AuBr (P42/ncm, #138), 2D sheet, 3-layer slab / PBE+D3(BJ) / cleavage energy Ecl 0.31 J m⁻²
ordered PbTe0.25S0.25Se0.5(100) surface (I4/mmm, #139), thickness t = 15.4 Å / DFT-PBEsol / mean nearest-neighbour distance 2.923 Å / z_max − z_min of the slab's atomic positions 12.73 Å / minimum interatomic distance 2.790 Å
InAlO3(10-10) surface (P63/mmc, #194), thickness t = 5.6 Å / hybrid DFT (HSE06) / ionisation energy 7.09 eV
PdNiSi2 (Pmm2, #25) / optB88-vdW / density of states N(E) averaged over approximately EF ± 0.4 eV 0.293 states/eV per atom
ordered Sn0.25Si0.75C (P-43m, #215), neutral interstitial Sn, 32-atom host supercell / DFT-PBEsol / max. atomic spin moment ms 0.000 Bohr magnetons
perovskite CaMnO3(100) surface (Pnma, #62), thickness t = 5.4 Å / DFT (r2SCAN) (remark: not the ground state; doubtful: it includes the strain energy of another functional's geometry) / surface energy 1.17 J m⁻²
TiAu2 (I4/mmm, #139), Zr-on-Ti substitution, substituted fraction x = 1/9 / DFT (r2SCAN) (remark: doubtful: it includes the strain energy of another functional's geometry) / energy of substitution -0.44 eV
TaNbSe2Te2 (P-6m2), As substituting for Se, 1 in 8 / DFT-PBE (remark: doubtful: it includes the strain energy of another functional's geometry) / energy of substitution 1.19 eV
ordered Zr0.5Ti0.5Si (P21/m, #11) / MACE-MPA-0 (machine-learned potential) / heat of formation -0.82 eV per atom
Ba4Zn2Bi3Sb (Cm, #8) / DFT-PBE / crystallographic density Dx 6.194 g/cm3 / mean nearest-neighbour distance 3.080 Å / lattice constant a 16.22 Å / cell length b 7.172 Å / lattice parameter c 7.371 Å / lattice angle β of the conventional cell 116.7 deg
Ta3CN2(010) surface (Amm2, #38), thickness t = 4.6 Å / DFT-PBE / mean nearest-neighbour distance 2.028 Å / z_max − z_min of the slab's atomic positions 3.511 Å / minimum interatomic distance 2.004 Å
Si3GeCSn (P1, #1) / PET-OMat-S (machine-learned potential) / heat of formation 0.23 eV per atom